According to HSE06, α-CoI2 [P-3m1] has a computed least direct gap of 2.79 eV.
At the SCAN level, Hg₃AsS₄Br [P6₃mc] shows a computed least direct gap of 1.98 eV.
As measured, CsYZnSe3 (Cmcm) has a band gap of 2.41 eV (orthorhombic, single crystal, (010) face). At the LC-ωPBE level, CsYZnSe₃ [Cmcm] (on the r2SCAN+rVV10 structure) shows a computed least direct gap of 7.79 eV.
At the DD-RSH-CAM with spin-orbit coupling level, Cs₂AgBiCl₆ double perovskite [Fm3̄m] (on the r2SCAN+rVV10 structure) shows a computed least direct gap of 4.07 eV.